Computed values

Ca4Ni (R-3m)
functional: DFT (LDA)
DOS near E_F (about ±0.4 eV): 0.720 states/eV per atom

Sn3InGe11C3 (P1), far pair
functional: DFT-PBEsol
DOS near E_F (about ±0.4 eV): 0.144 states/eV per atom